First-principles data

## ZrIrGa2 [Cmcm], Sc substituting for Zr, 1 in 8
r²SCAN results
lattice constant a: 4.230 Å
lattice constant b: 9.724 Å
lattice constant c: 6.466 Å
mean distance from the doped site to its 15 nearest neighbours: 3.082 Å
change in volume per atom: 0.023 %

## Ga2Si2O7 [P2_1/c], substitutional lead impurity at the gallium site, 1-in-8 replacement
HSE06 results
lattice constant a: 4.740 Å
lattice constant b: 9.535 Å
lattice constant c: 5.631 Å
mean distance from the doped site to its 5 nearest neighbours: 2.252 Å
change in volume per atom: 2.568 %

## Zr3Ta4C7 [Cm], substitutional hafnium impurity at the zirconium site (site 2 of 3), 1-in-9 replacement
r²SCAN results
lattice constant a: 5.580 Å
lattice constant b: 3.221 Å
lattice constant c: 18.54 Å
mean distance from the doped site to its 6 nearest neighbours: 2.308 Å
change in volume per atom: -0.210 %

## Mg2AuGa2 [C2/m], substitutional silver impurity at the magnesium site (9-fold site), 1-in-12 replacement
r²SCAN results
lattice constant a: 9.991 Å
lattice constant b: 3.536 Å
lattice constant c: 11.18 Å
mean distance from the doped site to its 9 nearest neighbours: 2.959 Å
change in volume per atom: -0.710 %